the gas-phase reaction MoH2Cp2 + cyclo[NHSiH2NHSiH2] → MoH(NHSiH2NHSiH3)Cp2 (second reactant: a molecular model of a silazane ring of two Si; surface modeled: silicon nitride) was studied in ωB97X-D3(BJ), where its Mo-H distance (broken bond, in the product) equals 4.41 Å, its Mo-H Mayer bond order (broken bond, in the product) equals 0.00, its Mo-N distance (new bond in the product) equals 2.09 Å, its Mo-N Mayer bond order (new bond in the product) equals 0.77, its Si-H distance (new bond in the product) equals 1.48 Å and its Si-H Mayer bond order (new bond in the product) equals 0.95.
the gas-phase insertion MoHCp(CO)3 + SiH2 → Mo(SiH3)Cp(CO)3 was studied in ωB97X-D3(BJ), where its Mo-H distance (reacting bond in the first reactant) equals 1.70 Å, its Mo-H Mayer bond order (reacting bond in the first reactant) equals 0.72 and its Hirshfeld charge on the Mo in the first reactant equals 0.30 e.
Within ωB97X-D3(BJ), the protonolysis reaction MoHCl4(g) + H2(g) → MoH2Cl3(g) + HCl(g) is found to have a Mo-H distance (new bond in the first product) of 1.64 Å, a Mo-H Mayer bond order (new bond in the first product) of 0.83, a Hirshfeld charge on the Mo in the first product of 0.56 e, a H-Cl distance (new bond in the second product) of 1.28 Å and a H-Cl Mayer bond order (new bond in the second product) of 0.99.
Within ωB97X-D3(BJ), the gas-phase silylation MoH2Cp2 + Si2Cl6 → MoH(SiCl3)Cp2 + SiHCl3 is found to have a Mo-H distance (reacting bond in the first reactant) of 1.67 Å, a Mo-H Mayer bond order (reacting bond in the first reactant) of 0.84, a Hirshfeld charge on the Mo in the first reactant of 0.35 e, a Si-Si distance (reacting bond in the second reactant) of 2.31 Å, a Si-Si Mayer bond order (reacting bond in the second reactant) of 0.90 and a Hirshfeld charge on the Si at the reaction site in the second reactant of 0.24 e.
the gas-phase ligand exchange Mo((CH3)3CN)2(N(CH3)2)2 + SiH(CH3)3 → MoH((CH3)3CN)2(N(CH3)2) + Si(CH3)3(N(CH3)2) was studied in ωB97X-D3(BJ), where its Mo-H distance (new bond in the first product) equals 1.72 Å, its Mo-H Mayer bond order (new bond in the first product) equals 0.90, its Hirshfeld charge on the Mo in the first product equals 0.65 e, its Si-N distance (new bond in the second product) equals 1.74 Å, its Si-N Mayer bond order (new bond in the second product) equals 1.07 and its Hirshfeld charge on the Si in the second product equals 0.41 e.